monoclinic WAs2 (C2/m), W-site Ta (TaW), 16.7% Ta substitution by PBEsol → mean density of states in a window of roughly ±0.4 eV centred on E_F 0.412 states/eV per atom
orthorhombic CrZrTaC3 (Imm2), C-site N (NC) (site 1 of 3), 1/15 substitution by PBEsol → mean density of states in a window of roughly ±0.4 eV centred on E_F 0.465 states/eV per atom, spin polarization near E_F 36.33 %, total magnetization of the cell 9.829 μ_B
CaAg2Ga2 (P4/nmm), neutral N interstitial, 30-atom cell by HISS → mean density of states in a window of roughly ±0.4 eV centred on E_F 0.315 states/eV per atom
SnSi5C4Ge2 (Pmm2), N substituting for C (site 1 of 4), 1 in 16 by PBEsol → mean density of states in a window of roughly ±0.4 eV centred on E_F 0.175 states/eV per atom
trigonal Sc3Zr3MnAs2 (P31m), neutral Mn-on-As antisite (MnAs), 27 atoms per supercell by PBEsol → mean density of states in a window of roughly ±0.4 eV centred on E_F 1.113 states/eV per atom, spin polarization near E_F -1.32 %, total magnetization of the cell 1.598 μ_B, maximum local spin moment 2.720 μ_B
NbTi3O8 (C2/m), neutral O interstitial, 36-atom cell by HISS → mean density of states in a window of roughly ±0.4 eV centred on E_F 0.145 states/eV per atom
orthorhombic Pd5Sn (Cmme) by WC → mean density of states in a window of roughly ±0.4 eV centred on E_F 0.813 states/eV per atom
TaRuCoAl (F-43m), Ga substituting for Al, 1 in 8 by HSE06 → mean density of states in a window of roughly ±0.4 eV centred on E_F 0.257 states/eV per atom, spin polarization near E_F 99.07 %, total magnetization of the cell 8 μ_B, maximum local spin moment 1.527 μ_B
hexagonal AuCu2 (P63/mmc), Au-site Ag (AgAu), 25% Ag substitution by vdW-DF3-opt1 → mean density of states in a window of roughly ±0.4 eV centred on E_F 0.313 states/eV per atom
tetragonal Y2Pd4Ga3Ge (P-4m2) by PBEsol → mean density of states in a window of roughly ±0.4 eV centred on E_F 0.497 states/eV per atom
rhombohedral Ta3W (R-3m) by r²SCAN+SOC → mean density of states in a window of roughly ±0.4 eV centred on E_F 1.034 states/eV per atom
tetragonal Ti2WAl (P4/mmm), neutral vacancy on the Al sublattice (VAl), 32 atoms per supercell by r²SCAN+SOC → mean density of states in a window of roughly ±0.4 eV centred on E_F 0.719 states/eV per atom
SrAsF (Cmcm) by optB88-vdW → mean density of states in a window of roughly ±0.4 eV centred on E_F 0.164 states/eV per atom
YCu3O4 (Pm-3n), neutral C interstitial, 32-atom cell by PBEsol → mean density of states in a window of roughly ±0.4 eV centred on E_F 0.374 states/eV per atom
tetragonal TiMo5Pt2 (P-4m2), neutral vacancy on the Ti sublattice (VTi), 32 atoms per supercell by r2SCAN → mean density of states in a window of roughly ±0.4 eV centred on E_F 0.932 states/eV per atom
In2Sb2Te5S (Cm) by r²SCAN+D3(BJ) → mean density of states in a window of roughly ±0.4 eV centred on E_F 0.134 states/eV per atom, E_mix (ref. InSbS3 and InSbTe3, both P3m1) 7.311 meV/atom
BaCd2 (Imma), Sr substituting for Ba, 1 in 8 by HSE06 → mean density of states in a window of roughly ±0.4 eV centred on E_F 0.665 states/eV per atom
hexagonal Sc4CuC2Sb (P-6m2), Sb-site Pb (PbSb), 1/4 substitution by PBEsol (remark: doubtful: this method may have relaxed the cell to another structure than the given one) → mean density of states in a window of roughly ±0.4 eV centred on E_F 0.475 states/eV per atom
monoclinic CoCuAl (P21/m), neutral Cu-on-Co antisite (CuCo), 24 atoms per supercell by LDA → mean density of states in a window of roughly ±0.4 eV centred on E_F 0.804 states/eV per atom, spin polarization near E_F -50.19 %, total magnetization of the cell 8.44 μ_B, maximum local spin moment 1.285 μ_B
trigonal TiWCo8Al2 (P3m1) by r2SCAN → mean density of states in a window of roughly ±0.4 eV centred on E_F 0.957 states/eV per atom, spin polarization near E_F -37.68 %, maximum local spin moment 1.810 μ_B
cubic NbMo (Pm-3m), Nb-site Hf (HfNb), 25% Hf substitution by WC → mean density of states in a window of roughly ±0.4 eV centred on E_F 0.989 states/eV per atom
Ti2Nb3CN4 (P-6m2), neutral C vacancy, 40-atom cell by v2-sregTM → mean density of states in a window of roughly ±0.4 eV centred on E_F 0.448 states/eV per atom
orthorhombic Ta5WMo6 (Immm), neutral N interstitial (N_i), 24 atoms per supercell by r2SCAN → mean density of states in a window of roughly ±0.4 eV centred on E_F 0.535 states/eV per atom
A15 V3Pt (Pm-3n) by LDA → mean density of states in a window of roughly ±0.4 eV centred on E_F 1.216 states/eV per atom